Calculated properties

Calculations on HgThF6 (P-6m2) with DFT-r2SCAN yield a formation energy of -3.30 eV per atom.
Calculations on Mg2TcO4 (C2/c) with DFT-r2SCAN yield a formation energy of -2.36 eV per atom.